DFT results

| formula | symmetry | case | functional | remark | result |
|---|---|---|---|---|---|
| CaGeCl4 | C2/m, No. 12 | - | rVV10 | - | lowest optical-branch frequency at the BZ center (negative for an imaginary mode) -50.11 cm^-1 |
| NaAgH3 | I4/mmm, No. 139 | - | HSE | - | lowest optical-branch frequency at the BZ center (negative for an imaginary mode) 119.2 cm^-1 |
| MgY4Se7 | Cm, No. 8 | +1% uniaxial strain along [010] | r²SCAN | doubtful: this method may have relaxed the cell to another structure than the given one | lowest optical-branch frequency at the BZ center (negative for an imaginary mode) 27.72 cm^-1; mean high-frequency relative permittivity 7.159 |
| In2Te | C2/m, No. 12 | - | PET-OMat-S (machine-learned potential) | doubtful | lowest optical-branch frequency at the BZ center (negative for an imaginary mode) 20.51 cm^-1 |
| ZnLaYAl | F-43m, No. 216 | - | HISS | - | lowest optical-branch frequency at the BZ center (negative for an imaginary mode) 114.9 cm^-1 |
| galena (PbS) | - | -0.5% uniaxial strain along [110] | optB88-vdW | - | lowest optical-branch frequency at the BZ center (negative for an imaginary mode) 39.20 cm^-1 |
| Sr2NiCu | R3m | - | MACE-MPA-0 (machine-learned potential) | - | lowest optical-branch frequency at the BZ center (negative for an imaginary mode) 74.83 cm^-1 |
| LiZrSe2 | P-3m1, No. 164 | -1.5% uniaxial strain along [0001] | HSEsol | - | lowest optical-branch frequency at the BZ center (negative for an imaginary mode) 152.1 cm^-1 |